Crystal	Space group	Functional	Result
MnNi6CuH	F-43m	r2SCAN	site magnetic moment (max.) 3.61 μ_B; saturation magnetisation μ_0M_s 0.88 T; unsigned degree of spin polarisation at E<sub>F</sub> 58 %; energy gain of the FM state over the most stable alternative spin configuration 38.4 meV per magnetic atom
ZrHf<sub>2</sub>O<sub>6</sub>	No. 31	r2SCAN	energy above the lowest-energy combination of other phases 39 meV per atom; cohesive energy (E<sub>coh</sub>) 7.68 eV per atom